Simulation summary

RuCpEt(CO)2 adsorbed on bare Cu(111), non-dissociative adsorption, θ = 1.14 nm⁻² | r2SCAN+rVV10 | shortest bond from adsorbate Ru to surface Cu 3.01 angstrom | shortest bond from adsorbate C to surface Cu 2.00 angstrom | largest-magnitude change in Ru-C bond length on adsorption (signed) 0.129 angstrom | largest-magnitude change in C-O bond length on adsorption (signed) 0.023 angstrom | largest C-C bond length change, adsorbed minus free molecule 0.020 angstrom